a free-standing (-111) film of 6 cation layers cut from monoclinic (P21/c) Hf0.5Zr0.5O2, Hf and Zr in alternate planes, bare, doped with 2 Lu for Hf and 1 O vacancy per 44 Å² cell, dopants in the outermost cation layer / r2SCAN on r2SCAN+rVV10 geometries (remark: not checked against measurements) / E$_{sol}$(Lu), bixbyite Lu$_2$O$_3$ consumed, monoclinic HfO$_2$ released -0.121 eV per Lu / doping-induced shift of the dopant-side vacuum level relative to the far-side vacuum level -0.88 eV
amorphous In-Ga-Zn-O (In:Ga:Zn = 3:2:1), O atom (bonded to 3 In and 1 Zn; 3.06 Å from the defect) at an O vacancy holding two H (charge +2; as one H on metal and a hydroxyl; the missing O was bonded to 1 In, 1 Ga and 1 Zn; nearest metals Zn at 1.9 Å, Ga at 1.9 Å, In at 2.3 Å, Ga at 3.3 Å and In at 3.7 Å) / DFT-r2SCAN (remark: not checked against measurements; a learned potential made the glass; without the cell's charged background, about 0.2 eV higher per unit of positive charge; with the core hole its sign may differ) / O 1s binding energy shift in the initial-state approximation, relative to the O mean in the pristine film 0.55 eV / ΔE$_B$(O 1s, initial state) with respect to the same site in the defect-free cell 0.16 eV
amorphous Ga2O3, O atom (bonded to 3 Ga; 2.39 Å from the defect) at interstitial H (charge -1; as H on metal; nearest metals Ga at 1.7 Å, Ga at 1.9 Å, Ga at 2.8 Å, Ga at 3.2 Å and Ga at 3.3 Å) / HSE06 on r2SCAN geometries (remark: such values missed their lab check; a learned potential made the glass; usually not the lowest form at this charge) / nuclear quadrupole coupling constant C_Q of ¹⁷O 3.98 MHz
CH$_3$OH* → CH$_3$* + OH* over Ir(111) precovered with acetylacetonate at 1.9 nm⁻², 1.61 nm² cell, acac: acetylacetonate / rev-vdW-DF2 (remark: this method missed its lab check on clean surfaces' barriers; the barrier may be too high, as the path starts above the reactants' lowest state; only an estimate, as no saddle converged) / forward activation barrier from the adsorbed reactant 2.05 eV / activation energy of the reverse reaction from the separately adsorbed products 2.16 eV / saddle-point energy with respect to the gaseous reactant 1.24 eV
TaN in P$\bar{6}$m2, interstitial Rh (Rh$_{i}$) diffusion / PBEsol on r2SCAN geometries (remark: not checked against measurements) / migration barrier within the (001) plane 2.42 eV / upper limit on the migration energy for diffusion in all three dimensions 3.88 eV / solution energy at the highest saddle point, relative to bulk Rh 13.37 eV
clean Al(111), ordered monolayer of the phosphonic acid C10H6F17O3P (R-PO(OH)2 → RPO3* + H2, R = 1H,1H,2H,2H-perfluorodecyl), Γ = 3.63 molecules nm⁻², 1/cell / optB88-vdW on rev-vdW-DF2 geometries (remark: this kind of calculation missed its lab check; such changes were mostly too negative; noisy by about 0.05 eV; a thicker slab binds a little more weakly) / change in work function after coating (Δφ) 1.01 eV
the reaction Ru(OH)* → Ru* + OH* on Al/Ru-terminated RuAl(110) / harmonic transition-state theory on RPBE//rev-vdW-DF2 / log10 of the forward rate coefficient in s⁻¹ at 200 °C 3.7 / log10 of the forward rate coefficient in s⁻¹ at 300 °C 5.1 / log10 of the forward rate coefficient in s⁻¹ at 400 °C 6.1 / common logarithm of the rate constant of the back reaction in s⁻¹ per site, at 300 °C and unit coverages 9.4
amorphous In-Ga-Zn oxide (In:Ga:Zn = 2:1:3), Ga atom (bonded to 4 O; to 5 O without the defect; 2.15 Å from the defect) at an O vacancy (charge 0; the missing O was bonded to 2 In, 1 Ga and 1 Zn; nearest metals In at 1.7 Å, Zn at 1.9 Å, Ga at 2.1 Å, In at 2.7 Å and Zn at 3.7 Å) / DFT-r2SCAN (remark: such values missed their lab check; a learned potential made the glass) / quadrupole interaction constant C_Q of the ⁷¹Ga nucleus 25.0 MHz / asymmetry parameter of the nuclear quadrupole interaction 0.31